Calculated properties

[HSE06] trigonal TiTa5Al2C4 (P3m1, #156), hafnium-on-titanium substitution, 1 out of 4: electronic DOS in a window of about ±0.4 eV centered on the Fermi energy = 0.217 states/eV per atom
[HSE06] RhSn2 (I4/mcm), In substituting for Sn, 1 in 16: electronic DOS in a window of about ±0.4 eV centered on the Fermi energy = 0.289 states/eV per atom
[HISS] tetragonal CoNiAgAl3 (I4/mmm, #139): electronic DOS in a window of about ±0.4 eV centered on the Fermi energy = 0.338 states/eV per atom, Co2AgAl3–Ni2AgAl3 mixing energy (P4/mmm endmembers as reference) = 60.82 meV per atom
[PBEsol] tetragonal HfZr2CN2 (I4/mmm, #139): electronic DOS in a window of about ±0.4 eV centered on the Fermi energy = 0.257 states/eV per atom
[HSE06] Ba3CaMg2 (P4/mmm), neutral Ba vacancy (8-fold site), 24-atom cell: electronic DOS in a window of about ±0.4 eV centered on the Fermi energy = 1.025 states/eV per atom
[r2SCAN+rVV10] trigonal NbW2S3Se3 (P3m1, #156), vanadium-on-niobium substitution, 1 out of 4: electronic DOS in a window of about ±0.4 eV centered on the Fermi energy = 0.127 states/eV per atom, near-EF spin polarization = -36.31 %, total spin magnetic moment of the cell = 3.549 Bohr magnetons, largest local magnetic moment (spin contribution) = 1.349 Bohr magnetons
[HSE06] cubic Nb3Ru (Pm-3n, #223): electronic DOS in a window of about ±0.4 eV centered on the Fermi energy = 0.535 states/eV per atom
[vdW-DF2] monoclinic HfTaVSi6 (P2, #3), niobium-on-tantalum substitution, 1 out of 4: electronic DOS in a window of about ±0.4 eV centered on the Fermi energy = 0.298 states/eV per atom
[LDA] cubic MnPdCu4 (F-43m, #216): electronic DOS in a window of about ±0.4 eV centered on the Fermi energy = 0.507 states/eV per atom, near-EF spin polarization = -20.19 %, largest local magnetic moment (spin contribution) = 3.697 Bohr magnetons
[TM] VNi6Si (P4/mmm) (remark: doubtful: the average over energy may be far from the value at the Fermi level itself, and can even change the other way): electronic DOS in a window of about ±0.4 eV centered on the Fermi energy = 0.846 states/eV per atom
[HSE06] tetragonal Ba2GaBi5 (I4mm, #107), neutral barium vacancy, simulation box of 32 atoms: electronic DOS in a window of about ±0.4 eV centered on the Fermi energy = 0.446 states/eV per atom
[r2SCAN] orthorhombic Ta4Mo3Ir (Pmmm, #47): electronic DOS in a window of about ±0.4 eV centered on the Fermi energy = 0.509 states/eV per atom
[r2SCAN] cubic Mg2LaAg (F-43m, #216): electronic DOS in a window of about ±0.4 eV centered on the Fermi energy = 0.582 states/eV per atom
[BEEF-vdW] trigonal AgZnIn (P3m1, #156): electronic DOS in a window of about ±0.4 eV centered on the Fermi energy = 0.362 states/eV per atom
[r2SCAN+rVV10] Ge3Te4 (R-3m), Sn substituting for Ge (site 1 of 2), 1 in 12: electronic DOS in a window of about ±0.4 eV centered on the Fermi energy = 0.501 states/eV per atom
[r2SCAN] monoclinic Sr3Ga2Al2 (C2/m, #12), thallium-on-aluminum substitution, 1 out of 8: electronic DOS in a window of about ±0.4 eV centered on the Fermi energy = 0.548 states/eV per atom
[r2SCAN+SOC] Ir3CuZn4 (I4/mmm), Li substituting for Zn, 12.5% Li: electronic DOS in a window of about ±0.4 eV centered on the Fermi energy = 0.489 states/eV per atom
[r2SCAN+SOC] monoclinic TaSe4 (C2/c, #15): electronic DOS in a window of about ±0.4 eV centered on the Fermi energy = 0.258 states/eV per atom
[N12] trigonal Fe6BSi2 (P31m, #157), neutral silicon vacancy, simulation box of 27 atoms: electronic DOS in a window of about ±0.4 eV centered on the Fermi energy = 0.808 states/eV per atom, near-EF spin polarization = -34.93 %, total spin magnetic moment of the cell = 35.84 Bohr magnetons, largest local magnetic moment (spin contribution) = 2.281 Bohr magnetons
[LDA (VWN)] IrAl3 (P63/mmc), Cd substituting for Ir, 25% Cd (remark: doubtful: the cells may differ in a second way, such as a distortion that only some of them made, so their differences needn't come from the stated change): electronic DOS in a window of about ±0.4 eV centered on the Fermi energy = 0.277 states/eV per atom
[OFR2] A15 Mo3Ir, lead-on-iridium substitution, dopant: Pb, 12.5%: electronic DOS in a window of about ±0.4 eV centered on the Fermi energy = 1.036 states/eV per atom
[PBEsol] hexagonal Y5Sb3 (P63/mcm, #193), arsenic-on-antimony substitution, 1 out of 12: electronic DOS in a window of about ±0.4 eV centered on the Fermi energy = 0.771 states/eV per atom
[HSE06] LaYSbTe (R3m), Pb substituting for Sb, 1 in 7: electronic DOS in a window of about ±0.4 eV centered on the Fermi energy = 0.347 states/eV per atom
[PBEsol] triclinic AgSO4 (P-1, #2), neutral oxygen vacancy (site 2 of 4), simulation box of 36 atoms: electronic DOS in a window of about ±0.4 eV centered on the Fermi energy = 0.287 states/eV per atom
[r2SCAN+rVV10] rhombohedral Hf2ZrFe9 (R-3m, #166), molybdenum-on-zirconium substitution, 1 out of 4: electronic DOS in a window of about ±0.4 eV centered on the Fermi energy = 0.543 states/eV per atom, near-EF spin polarization = -11.72 %, total spin magnetic moment of the cell = 73.32 Bohr magnetons, largest local magnetic moment (spin contribution) = 2.619 Bohr magnetons
[optB88-vdW] tetragonal BaSn2Ge2 (I4/mmm, #139): electronic DOS in a window of about ±0.4 eV centered on the Fermi energy = 0.384 states/eV per atom
[TM] Hf3TiC2N2 (P4/mmm), neutral Ti-on-Hf antisite (next to 2 C and 4 N), 32-atom cell: electronic DOS in a window of about ±0.4 eV centered on the Fermi energy = 0.289 states/eV per atom
[SG4] cubic YB6 (Pm-3m, #221): electronic DOS in a window of about ±0.4 eV centered on the Fermi energy = 0.123 states/eV per atom
[optB88-vdW] Sr2Pd3AlSi4 (P-4m2): electronic DOS in a window of about ±0.4 eV centered on the Fermi energy = 0.379 states/eV per atom
[PBEsol] orthorhombic Ta2Ru5As (Pbam, #55): electronic DOS in a window of about ±0.4 eV centered on the Fermi energy = 0.495 states/eV per atom
[rMS-RPBEl] cubic FeGe (Pm-3m, #221) (remark: doubtful): electronic DOS in a window of about ±0.4 eV centered on the Fermi energy = 0.339 states/eV per atom
[PBEsol] cubic NiBi2 (Pa-3, #205), lead-on-bismuth substitution, 1 out of 16: electronic DOS in a window of about ±0.4 eV centered on the Fermi energy = 0.559 states/eV per atom